{"formula": "amorphous InGaZnO4", "case": "reaction Ga-O + NH3 → Ga-NH2 + H-O of one molecule with one Ga-O bond, at one 1.84 Å bond picked as typical, with the attacked Ga bonded to 4 O, and the leaving O to 2 Ga and 1 Zn at angles of 111° and 113° to the bond, in the product", "xc": "r2SCAN+rVV10", "remark": "a learned potential made the glass; other bonds change too; the attacked bond doesn't fully break", "Bader charge on the attacked Ga atom [e]": 1.91, "Bader charge of the leaving oxygen [e]": -1.29, "Bader charge q of the N from the incoming molecule [e]": -1.39, "net Bader charge on the transferring H [e]": 0.60}